compound; symmetry; case; theory; result
Ge₃O₄; Pbam; (010) slab, 8.4 Å film; r2SCAN; surface energy per unit area 0.41 J m-2
Cu₈Ge; I4/mmm; (110) slab, 10.7 Å film; mBEEF; density of states within about 0.2 eV of the Fermi energy 0.309 states/eV per atom